* As4BiPbPd14 (Cmmm): r2SCAN meta-GGA volume 17.0 Å³/atom
* Al5RhRu4 (P4/m): SevenNet-l3i5 (machine-learned potential) volume 13.5 Å³/atom